DFT results

WC gives TiZrHfPb$_{3}$O$_{9}$ (#8) (remark: doubtful: it includes the strain energy of another functional's geometry) an energy relative to the composition-weighted average of Pb$_{3}$Zr$_{2}$TiO$_{9}$ and Pb$_{3}$Hf$_{2}$TiO$_{9}$ in their Cm forms of 0.278 meV/atom.